Computed values

| crystal | system | theory | remark | ¹⁷O C_Q [MHz] | quadrupole asymmetry parameter η |
|---|---|---|---|---|---|
| low-density non-crystalline InGaZnO4 (mass density 5.24 g/cm³) | O atom (bonded to 1 In, 1 Ga and 1 Zn; 2.93 Å from the defect) at an O vacancy holding two H (charge +2; as one H on metal and a hydroxyl; the missing O was bonded to 1 In, 1 Ga and 1 Zn; nearest metals Ga at 1.6 Å, Zn at 2.0 Å, Zn at 3.0 Å, In at 3.0 Å and In at 3.6 Å) | r2SCAN | such values missed their lab check; a learned potential made the glass | 5.32 | 0.28 |